Computed values

Calculations on an F atom (in F3Si; bonded to Si; one of 2 alike) of reacted SiF4 (split into F3Si (on Hf and O) and F (on Hf)) on fluorine-terminated m-HfO2(001) with a bridging F density of 7.6 nm⁻² (at a coverage of 0.95/nm²) with HSE06 ΔSCF on r²SCAN+rVV10 geometries (remark: not checked against measurements; one of several forms of this termination; the surface is metastable, as it has a lower form; other products may be lower) yield a F 1s binding energy shift relative to F bonded to Si in gas-phase SiF4 of -1.29 eV.